## F-43m GaAs host with calcium incorporated at 1.56% of the gallium lattice positions (3.4×10²⁰ cm⁻³), neutral dopants on a regular lattice, r2SCAN cell of the dopant-free crystal, SOC off
TASK on r2SCAN geometries results
remark: the same calculation in HSE06 missed its lab check
rise of the absorption edge: 0.223 eV
optical effective mass of the holes: 0.530 m_e
unscreened plasma energy: 0.945 eV

## F-43m GaSb host with magnesium incorporated at 3.12% of the gallium lattice positions (5.5×10²⁰ cm⁻³), periodic doping, neutral charge state, lattice vectors held at pristine r2SCAN+rVV10 values, SOC off
r2SCAN meta-GGA results
remark: the same calculation in HSE06 missed its lab check
rise of the absorption edge: 0.499 eV
optical effective mass of the holes: 0.332 m_e
unscreened plasma energy: 1.51 eV

## MgZnO<sub>2</sub> (Pmc21) with 3.12% of the O sites occupied by Cl (1.3×10²¹ cm⁻³), ordered alloy, periodic array of neutral dopants, site beside 2 Mg and 2 Zn, at the undoped r2SCAN lattice, site symmetry m, no spin-orbit coupling
HSE06 on r2SCAN geometries results
remark: this method missed its lab check; another form is close in energy, and other methods may prefer it
rise of the absorption edge (undoped host with as many electrons in rigid bands): 1.117 eV
optical effective mass (undoped host with as many electrons in rigid bands): 0.488 m_e
unscreened plasma energy (undoped host with as many electrons in rigid bands): 1.93 eV

## InGaZnO<sub>4</sub>:B (R3m, 25% substitution on the Zn site, [B] = 3.1×10²¹ cm⁻³), crystal with separate Ga and Zn layers, neutral dopants in a periodic supercell, undoped r2SCAN lattice parameters, C<sub>s</sub> site symmetry, without SOC
r2SCAN meta-GGA results
remark: the same calculation in HSE06 missed its lab check; the host is distorted throughout the cell; another form is close in energy, and other methods may prefer it
rise of the absorption edge (undoped host with as many electrons in rigid bands): 1.984 eV
optical effective mass (undoped host with as many electrons in rigid bands): 0.659 m_e
unscreened plasma energy (undoped host with as many electrons in rigid bands): 2.53 eV

## Zn<sub>2</sub>SnO<sub>4</sub> (P<sub>4122</sub>) doped to 3.1×10²¹ cm⁻³ with F on the O sublattice (6.25% of sites), ordered neutral dopants, site coordinated by 3 Zn + 1 Sn, undoped-host r2SCAN lattice, point symmetry 1, no SOC
TASK on r2SCAN geometries results
remark: the same calculation in HSE06 missed its lab check; another form is close in energy, and other methods may prefer it
rise of the absorption edge (undoped host with as many electrons in rigid bands): 1.800 eV
optical effective mass (undoped host with as many electrons in rigid bands): 0.619 m_e
unscreened plasma energy (undoped host with as many electrons in rigid bands): 2.62 eV

## InGaZnO<sub>4</sub>:Sb (R3m) at a doping concentration of 4.9×10²⁰ cm⁻³ (4% of Zn replaced), crystal with separate Ga and Zn layers, neutral dopants in a periodic supercell, undoped r2SCAN lattice parameters, C<sub>s</sub> site symmetry, without SOC
r2SCAN meta-GGA results
remark: the same calculation in HSE06 missed its lab check
rise of the absorption edge (undoped host with as many electrons in rigid bands): 0.794 eV
optical effective mass (undoped host with as many electrons in rigid bands): 0.354 m_e
unscreened plasma energy (undoped host with as many electrons in rigid bands): 1.38 eV

## Se-substituted InN (P63mc, N-site dopant fraction 6.25%, dopant concentration 2.0×10²¹ cm⁻³), neutral dopants on a regular lattice, r2SCAN cell of the dopant-free crystal, SOC off
TASK on r2SCAN geometries results
remark: the same calculation in HSE06 missed its lab check
rise of the absorption edge (undoped host with as many electrons in rigid bands): 2.334 eV
optical effective mass (undoped host with as many electrons in rigid bands): 0.525 m_e
unscreened plasma energy (undoped host with as many electrons in rigid bands): 2.30 eV

## F-43m InSb host with selenium incorporated at 6.25% of the antimony lattice positions (9.0×10²⁰ cm⁻³), periodic doping, neutral charge state, lattice vectors held at pristine r2SCAN+rVV10 values, SOC off
HSE06 on r2SCAN geometries results
remark: this method missed its lab check; the sampled k-points may miss some valleys
rise of the absorption edge (undoped host with as many electrons in jellium): 1.192 eV
optical effective mass (undoped host with as many electrons in jellium): 0.199 m_e
unscreened plasma energy (undoped host with as many electrons in jellium): 2.50 eV

## InSb (F-43m) with Ge on 6.25% of the Sb sites (9.0×10²⁰ cm⁻³), periodic array of neutral dopants, at the undoped r2SCAN+rVV10 lattice, no spin-orbit coupling
TASK on r2SCAN geometries results
remark: the same calculation in HSE06 missed its lab check
rise of the absorption edge (undoped host with as many holes in rigid bands): 0.624 eV
optical effective mass (undoped host with as many holes in rigid bands): 0.387 m_e
unscreened plasma energy (undoped host with as many holes in rigid bands): 1.79 eV

## Zn<sub>2</sub>SnO<sub>4</sub> (P<sub>4122</sub>) doped with Ga on 3.12% of the Zn sites (7.7×10²⁰ cm⁻³), neutral dopants periodically arranged on sites of symmetry 2 with 6-fold oxygen coordination, undoped lattice constants from r2SCAN, SOC omitted
r2SCAN meta-GGA results
remark: the same calculation in HSE06 missed its lab check; another form is close in energy, and other methods may prefer it
rise of the absorption edge (undoped host with as many electrons in rigid bands): 0.963 eV
optical effective mass (undoped host with as many electrons in rigid bands): 0.399 m_e
unscreened plasma energy (undoped host with as many electrons in rigid bands): 1.63 eV

## MgZnO<sub>2</sub> (Pmc21) with 6.25% of the Zn sites occupied by Si (1.3×10²¹ cm⁻³), ordered alloy, neutral dopants in a periodic supercell, undoped r2SCAN lattice parameters, without SOC
HSE06 on r2SCAN geometries results
remark: this method missed its lab check
rise of the absorption edge (undoped host with as many electrons in rigid bands): 1.617 eV
optical effective mass (undoped host with as many electrons in rigid bands): 0.575 m_e
unscreened plasma energy (undoped host with as many electrons in rigid bands): 2.52 eV

## Zn2SnO4 (P4122) with Ti on 12.5% of the Zn sites (3.1×10²¹ cm⁻³), periodic array of neutral dopants, site beside 6 O, at the undoped r2SCAN lattice, no spin-orbit coupling
TASK on r2SCAN geometries results
remark: the same calculation in HSE06 missed its lab check; dopant states pin the Fermi level, so the carrier count is an estimate
rise of the absorption edge (undoped host with as many electrons in rigid bands): 1.518 eV
optical effective mass (undoped host with as many electrons in rigid bands): 0.548 m_e
unscreened plasma energy (undoped host with as many electrons in rigid bands): 2.33 eV

## Zn-doped GaAlAs<sub>2</sub> (P-4m2, 3.12% of Al sites substituted, 3.4×10²⁰ cm⁻³), ordered alloy, neutral dopants in a periodic supercell, undoped r2SCAN lattice parameters, without SOC
LAK on r2SCAN geometries results
remark: the same calculation in HSE06 missed its lab check
rise of the absorption edge: 0.094 eV
optical effective mass of the holes: 0.507 m_e
unscreened plasma energy: 0.965 eV

## InSb (F-43m) with S on 3.12% of the Sb sites (4.5×10²⁰ cm⁻³), periodic array of neutral dopants, at the undoped r2SCAN+rVV10 lattice, no spin-orbit coupling
TASK on r2SCAN geometries results
remark: the same calculation in HSE06 missed its lab check
rise of the absorption edge (undoped host with as many electrons in rigid bands): 1.089 eV
optical effective mass (undoped host with as many electrons in rigid bands): 0.192 m_e
unscreened plasma energy (undoped host with as many electrons in rigid bands): 1.80 eV

## heavily Nb-doped In<sub>2</sub>O<sub>3</sub> (Ia-3) with 1.56% substitution on the In sublattice (4.8×10²⁰ cm⁻³), neutral dopants periodically arranged on sites of symmetry 2 with 6-fold oxygen coordination, undoped lattice constants from r2SCAN, SOC omitted
TASK on r2SCAN geometries results
remark: the same calculation in HSE06 missed its lab check
rise of the absorption edge (undoped host with as many electrons in rigid bands): 1.128 eV
optical effective mass (undoped host with as many electrons in rigid bands): 0.397 m_e
unscreened plasma energy (undoped host with as many electrons in rigid bands): 1.82 eV

## rutile GeO2 (P42/mnm) with F on 3.12% of the O sites (2.2×10²¹ cm⁻³), periodic array of neutral dopants, at the undoped r2SCAN lattice, no spin-orbit coupling
HSE06 on r2SCAN geometries results
remark: this method missed its lab check
rise of the absorption edge (undoped host with as many electrons in rigid bands): 1.897 eV
optical effective mass (undoped host with as many electrons in rigid bands): 0.531 m_e
unscreened plasma energy (undoped host with as many electrons in rigid bands): 2.41 eV

## Sn-substituted InN (P63mc, In-site dopant fraction 6.25%, dopant concentration 2.0×10²¹ cm⁻³), neutral dopants on a regular lattice, r2SCAN cell of the dopant-free crystal, SOC off
r2SCAN meta-GGA results
remark: the same calculation in HSE06 missed its lab check
rise of the absorption edge (undoped host with as many electrons in jellium): 2.300 eV
optical effective mass (undoped host with as many electrons in jellium): 0.577 m_e
unscreened plasma energy (undoped host with as many electrons in jellium): 2.19 eV

## F-43m ZnSe with [Na_Zn] = 1.4×10²¹ cm⁻³ (6.25% of Zn sites), neutral dopants on a regular lattice, r2SCAN cell of the dopant-free crystal, SOC off
r2SCAN meta-GGA results
remark: the same calculation in HSE06 missed its lab check
rise of the absorption edge (undoped host with as many holes in rigid bands): 0.428 eV
optical effective mass (undoped host with as many holes in rigid bands): 0.717 m_e
unscreened plasma energy (undoped host with as many holes in rigid bands): 1.63 eV

## SnO<sub>2</sub> (P42/mnm) with a substitutional iodine concentration of 1.1×10²¹ cm⁻³ (2.08% of the oxygen positions), periodic charge-neutral dopants, lattice of the undoped crystal from r2SCAN, site point group m, no spin-orbit coupling
r2SCAN meta-GGA results
remark: the same calculation in HSE06 missed its lab check; another form is close in energy, and other methods may prefer it
rise of the absorption edge (undoped host with as many electrons in rigid bands): 1.486 eV
optical effective mass (undoped host with as many electrons in rigid bands): 0.405 m_e
unscreened plasma energy (undoped host with as many electrons in rigid bands): 1.98 eV

## MgZnO<sub>2</sub> (Pmc21) with 12.5% of the Zn sites occupied by In (2.6×10²¹ cm⁻³), ordered alloy, neutral dopants in a periodic supercell, undoped r2SCAN lattice parameters, without SOC
TASK on r2SCAN geometries results
remark: the same calculation in HSE06 missed its lab check
rise of the absorption edge (undoped host with as many electrons in rigid bands): 1.508 eV
optical effective mass (undoped host with as many electrons in rigid bands): 0.599 m_e
unscreened plasma energy (undoped host with as many electrons in rigid bands): 2.47 eV

## F-43m InAs host with mercury incorporated at 1.56% of the indium lattice positions (2.8×10²⁰ cm⁻³), periodic doping, neutral charge state, lattice vectors held at pristine r2SCAN+rVV10 values, SOC off
LAK on r2SCAN geometries results
remark: the same calculation in HSE06 missed its lab check
rise of the absorption edge: 0.172 eV
optical effective mass of the holes: 0.513 m_e
unscreened plasma energy: 0.864 eV

## Br_S-doped wurtzite CdS (P63mc, 1.39% of S sites, 2.8×10²⁰ cm⁻³), periodic doping, neutral charge state, lattice vectors held at pristine r2SCAN+rVV10 values, SOC off
TASK on r2SCAN geometries results
remark: the same calculation in HSE06 missed its lab check
rise of the absorption edge (undoped host with as many electrons in rigid bands): 0.664 eV
optical effective mass (undoped host with as many electrons in rigid bands): 0.332 m_e
unscreened plasma energy (undoped host with as many electrons in rigid bands): 1.07 eV

## F-43m CdTe host with sodium incorporated at 1.56% of the cadmium lattice positions (2.3×10²⁰ cm⁻³), periodic doping, neutral charge state, lattice vectors held at pristine r2SCAN+rVV10 values, SOC off
r2SCAN meta-GGA results
remark: the same calculation in HSE06 missed its lab check
rise of the absorption edge: 0.173 eV
optical effective mass of the holes: 0.638 m_e
unscreened plasma energy: 0.698 eV

## P-doped ZnO (P63mc, 1.39% of Zn sites substituted, 5.9×10²⁰ cm⁻³), ordered doping, neutral 3m-symmetry centers, lattice parameters constrained to undoped r2SCAN values, excluding spin-orbit coupling
r2SCAN meta-GGA results
remark: the same calculation in HSE06 missed its lab check
rise of the absorption edge (undoped host with as many electrons in rigid bands): 1.648 eV
optical effective mass (undoped host with as many electrons in rigid bands): 0.523 m_e
unscreened plasma energy (undoped host with as many electrons in rigid bands): 2.16 eV